DFT results

Q: What does PBEsol ΔSCF on r²SCAN+rVV10 geometries give for a surface Al atom (bonded to 4 N; 2.6 Å below the surface's top heavy atom; one of 6 alike) of AlN(10-10) with one OH adsorbed at each top-layer Al site and one H at each top-layer N site (remark: its lab check passed, but had no case like this; the surface is metastable, as it has a lower form; its calibration, in a metal, may not carry over)?
A: The Al 2p3/2 binding energy (referenced to the vacuum level, calibrated to one measured line) is 78.32 eV.

Q: What does PBEsol ΔSCF on r²SCAN+rVV10 geometries give for a surface Al atom (bonded to 6 Ru and 4 Al, and to Ga of the adsorbate; 0.1 Å below the adsorbate-free surface's top heavy atom) beside intact adsorbed GaMe3 on bare, unpassivated (110) RuAl (coverage 1.00 × 10¹⁴ cm⁻²) (remark: its lab check passed, but had no case like this; its calibration, in a metal, may not carry over; at best metastable, as a reacted form is lower)?
A: The aluminum 2p3/2 electron binding energy below the Fermi level after calibration against a single experimental peak is 71.87 eV.

Task: estimate the HSE06 ΔSCF on r²SCAN+rVV10 geometries result for a surface Al atom (bonded to 4 O; 2.9 Å below the adsorbate-free surface's top heavy atom) beside reacted CF2 (turned into CH2F2O (with H2O from the slab, with no bond to the surface)) on amorphous Al2O3 with 7.2 OH groups/nm² (coverage 0.90 × 10¹⁴ cm⁻²) (remark: its lab check passed, but had no case like this; one small patch, and a learned potential made the glass; the surface is metastable, as it has a lower form; its calibration, in a metal, may not carry over; other products may be lower).
Answer: Al 2p3/2 BE (vs. E_vac of the adsorbate-free surface, one-point calibration to experiment) 79.51 eV

Q: What does PBEsol ΔSCF on r²SCAN+rVV10 geometries give for a surface Al atom (bonded to 6 Ni and 4 Al, and to C of the adsorbate; level with the adsorbate-free surface's top heavy atom; one of 2 alike) beside reacted CF2 (split into CF (on Al and Ni) and F (on Al)) on bare, unpassivated (110) NiAl (coverage 1.08 × 10¹⁴ cm⁻²) (remark: its lab check passed, but had no case like this; its calibration, in a metal, may not carry over; other products may be lower)?
A: The aluminum 2p3/2 electron binding energy below the Fermi level after calibration against a single experimental peak is 72.54 eV.